Calculations on the chromium silver mercury selenide Cr4AgHgSe8 (F-43m, cubic) with r2SCAN yield a c44 of 21.97 GPa, a maximum spin magnetic moment on a single atom of 3.054 μB, a ν_H of 0.379, a v_L (polycrystal) of 3.973 km/s, an aggregate shear-wave velocity V_S of 1.754 km/s and a θ_D^el of 209.7 K.
Calculations on In5Ga3Te4Se4 (P3m1) (-1.5% biaxial strain in the (0001) plane, other dimensions held) with HSE06+D3 yield a calculated E_g of 0.9 eV.